Simulation summary

[HSE06, as a correction to r2SCAN+rVV10] Ag1 Nb1 O3(001) (space group No. 63) (remark: about 0.4 eV more on a face of like energy; a learned potential puts a cut that couldn't be used 0.21 J/m² lower; the crystal distorts in a learned potential): HSE06-calculated ionization energy (IE) = 6.45 eV, E_vac − E_C (HSE06) = 4.09 eV